First-principles data

We ran GGA-PBEsol on AuY5Te4 (space group I4/m) and found that its energy of formation is -1.3 eV per atom.